Calculated properties

At the HSE06 on r2SCAN geometries level, an In atom (bonded to 6 O; 3.16 Å from the defect) at interstitial H (charge -1; as H on metal; nearest metals Zn at 1.7 Å, In at 1.8 Å, Zn at 3.0 Å, In at 3.2 Å and In at 3.3 Å) in amorphous oxide of In and Zn in the atomic ratio 2:1 (remark: such values missed their lab check, which had only other elements; a learned potential made the glass; usually not the lowest form at this charge; the sign means little, as η is near 1) shows a ¹¹⁵In nuclear quadrupole coupling constant (C_Q) of 183 MHz.